CaAl₂GeO₆ (R-3, rhombohedral); r2SCAN meta-GGA; mean Bader charge (Ca): 1.66 e; mean Bader charge (Al): 2.58 e; mean Bader charge (Ge): 2.52 e; mean Bader charge (O): -1.56 e
ScMg₂Au₃ (P4/mmm, tetragonal); r2SCAN meta-GGA; mean Bader charge (Sc): 1.66 e; mean Bader charge (Mg): 1.61 e; mean Bader charge (Au): -1.63 e
In₂AlN₃ (Cmc2₁, orthorhombic); r2SCAN meta-GGA; mean Bader charge (In): 1.55 e; mean Bader charge (Al): 2.48 e; mean Bader charge (N): -1.86 e
LaPt2Au3 (P6/mmm); r2SCAN meta-GGA; mean Bader charge (La): 1.78 e; mean Bader charge (Pt): -0.49 e; mean Bader charge (Au): -0.27 e
C₉H₁₃Cl₂NO₂ (P2₁, monoclinic); r2SCAN+rVV10; mean Bader charge (C): 0.39 e; mean Bader charge (H): 0.04 e; mean Bader charge (O): -1.20 e; mean Bader charge (N): -1.27 e; mean Bader charge (Cl): -0.19 e
ScHf₄Fe₅ (P4/mmm, tetragonal); r2SCAN meta-GGA; mean Bader charge (Sc): 1.43 e; mean Bader charge (Hf): 1.32 e; mean Bader charge (Fe): -1.34 e
Ti2NbRh3 (P4/mmm); r2SCAN meta-GGA; mean Bader charge (Ti): 1.46 e; mean Bader charge (Nb): 1.01 e; mean Bader charge (Rh): -1.31 e
GaSbTe₂ (R-3m, rhombohedral); r2SCAN+rVV10; mean Bader charge (Ga): 0.42 e; mean Bader charge (Sb): 0.54 e; mean Bader charge (Te): -0.48 e
SrTi₂Ir₂ (I4/mmm, tetragonal); r2SCAN meta-GGA; mean Bader charge (Sr): 1.34 e; mean Bader charge (Ti): 1.36 e; mean Bader charge (Ir): -2.04 e
Y₅ScRu₆ (Immm, orthorhombic); r2SCAN meta-GGA; mean Bader charge (Y): 1.49 e; mean Bader charge (Sc): 1.51 e; mean Bader charge (Ru): -1.49 e
C28H22Ag2Cl2O8 (P-1); r2SCAN+rVV10; mean Bader charge (Ag): 0.68 e; mean Bader charge (H): 0.08 e; mean Bader charge (C): -0.05 e; mean Bader charge (O): -1.04 e; mean Bader charge (Cl): 3.26 e
Zr₂CuAl₈ (P4/mmm, tetragonal); r2SCAN meta-GGA; mean Bader charge (Zr): 0.85 e; mean Bader charge (Cu): -2.89 e; mean Bader charge (Al): 0.15 e
La₂CoAg (Amm2, orthorhombic); r2SCAN meta-GGA; mean Bader charge (La): 1.16 e; mean Bader charge (Co): -1.14 e; mean Bader charge (Ag): -1.18 e
LaNiCuSn₂ (P4/nmm, tetragonal); r2SCAN meta-GGA; mean Bader charge (La): 1.52 e; mean Bader charge (Ni): -0.67 e; mean Bader charge (Cu): -0.36 e; mean Bader charge (Sn): -0.24 e
Ti6TaFe5 (Immm); r2SCAN meta-GGA; mean Bader charge (Ti): 1.13 e; mean Bader charge (Ta): -0.74 e; mean Bader charge (Fe): -1.21 e
Rb₂Al₂SnSi (P4mm, tetragonal); r2SCAN meta-GGA; mean Bader charge (Rb): 0.69 e; mean Bader charge (Al): 1.28 e; mean Bader charge (Sn): -1.73 e; mean Bader charge (Si): -2.21 e
VMoGaC (P-3m1, trigonal); r2SCAN meta-GGA; mean Bader charge (V): 1.24 e; mean Bader charge (Mo): 0.80 e; mean Bader charge (Ga): -0.41 e; mean Bader charge (C): -1.62 e
RbFe2S3 (Cmcm); r2SCAN meta-GGA; mean Bader charge (Rb): 0.86 e; mean Bader charge (Fe): 1.00 e; mean Bader charge (S): -0.95 e
Pd₄Au₃ (Immm, orthorhombic); r2SCAN meta-GGA; mean Bader charge (Pd): 0.07 e; mean Bader charge (Au): -0.09 e
C₈H₁₄INO₂Si (P2₁, monoclinic); r2SCAN+rVV10; mean Bader charge (N): -1.30 e; mean Bader charge (H): 0.07 e; mean Bader charge (Si): 2.95 e; mean Bader charge (C): 0.09 e; mean Bader charge (O): -1.28 e; mean Bader charge (I): -0.73 e
W₂Pd₃Pt₄ (C2/m, monoclinic); r2SCAN meta-GGA; mean Bader charge (W): 1.33 e; mean Bader charge (Pd): -0.18 e; mean Bader charge (Pt): -0.53 e
K₃Ce(PO₄)₂ (P2₁/m, monoclinic); r2SCAN+U; mean Bader charge (K): 0.87 e; mean Bader charge (Ce): 2.27 e; mean Bader charge (P): 3.85 e; mean Bader charge (O): -1.57 e
KSi (potassium silicide) (P-43n, cubic); r2SCAN meta-GGA; mean Bader charge (K): 0.75 e; mean Bader charge (Si): -0.75 e
CsRbMgBr₄ (P2₁/m, monoclinic); r2SCAN+rVV10; mean Bader charge (Cs): 0.86 e; mean Bader charge (Rb): 0.85 e; mean Bader charge (Mg): 1.68 e; mean Bader charge (Br): -0.85 e